Ti5Si3 (P6_3/mcm), Be_i diffusion by r2SCAN => transition-state beryllium magnetic moment 0 μ_B, relaxation volume at the saddle point 9.2 Å3, shortest Be-Ti interatomic distance at the saddle point 2.18 angstrom
Be at an Ta site in a-TaB2, site-averaged by r2SCAN (remark: a learned potential made the glass) => Be magmom 0 μ_B, nearest-neighbour distance from Be 2.00 angstrom